First-principles data

DFT-r2SCAN run on MgYZn2 (Fm-3m, No. 225) finished: net magnetization = 0.00 μB per atom